{"formula": "CdBeS2", "sg": "I-42d", "xc": "r2SCAN+rVV10", "bulk modulus [GPa]": 79}
{"formula": "rubidium thallium sulfide RbTlS2", "sg": "I4/mcm", "xc": "DFT-r2SCAN", "bulk modulus [GPa]": 24}
{"formula": "disilicon tritelluride (Si2Te3)", "sg": "C2/m", "xc": "DFT-r2SCAN", "bulk modulus [GPa]": 9}
{"formula": "magnesium gallium hafnium nitride MgGa2HfN4", "sg": "R-3m", "xc": "DFT-r2SCAN", "bulk modulus [GPa]": 186}
{"formula": "lithium scandium germanide LiScGe", "sg": "P-62m", "xc": "DFT-r2SCAN", "bulk modulus [GPa]": 70}
{"formula": "copper magnesium oxide CuMg5O6", "sg": "C2/m", "xc": "r2SCAN+U", "bulk modulus [GPa]": 167}
{"formula": "Ti2Nb", "sg": "P6/mmm", "xc": "DFT-r2SCAN", "bulk modulus [GPa]": 125}
{"formula": "CsP2ScSe6", "sg": "P2_13", "xc": "r2SCAN+rVV10", "bulk modulus [GPa]": 25}
{"formula": "silver mercury tin telluride Ag2HgSnTe4", "sg": "I-4", "xc": "r2SCAN+rVV10", "bulk modulus [GPa]": 44}
{"formula": "potassium tetraiodozincate (K2ZnI4)", "sg": "P2_1", "xc": "r2SCAN+rVV10", "bulk modulus [GPa]": 12}
{"formula": "Br8GeSn", "sg": "F-43m", "xc": "r2SCAN+rVV10", "bulk modulus [GPa]": 6}
{"formula": "copper palladium oxide CuPdO2", "sg": "Pmmm", "xc": "r2SCAN+U", "bulk modulus [GPa]": 172}
{"formula": "Os3O8", "sg": "Cmmm", "xc": "r2SCAN+rVV10", "bulk modulus [GPa]": 253}
{"formula": "magnesium zinc antimonide MgZn2Sb2", "sg": "P-3m1", "xc": "DFT-r2SCAN", "bulk modulus [GPa]": 53}
{"formula": "Ag2ZnSnS4", "sg": "Pmn21", "xc": "r2SCAN+rVV10", "bulk modulus [GPa]": 64}
{"formula": "RaPb2", "sg": "P-3m1", "xc": "DFT-r2SCAN", "bulk modulus [GPa]": 31}